Calculated properties

Formula & Space group & System & Theory & Result \\
\hline
MoSi$_{3}$C$_{4}$ & P3m1 & +4.5% shear strain between [11-20] and [1-100] & GFN1-xTB (tight binding) & density of states within about 0.2 eV of the Fermi level 0.409 states/eV per atom; energy relative to the unstrained cell 6.478 meV/atom; shear stress 4.061 GPa \\
WC-type NbN & P-6m2 & -2.4% biaxial strain in the (0001) plane, other dimensions held & DFT-PBE & density of states within about 0.2 eV of the Fermi level 0.104 states/eV per atom; energy relative to the unstrained cell 32.74 meV/atom; mean in-plane stress, positive in tension -20.78 GPa \\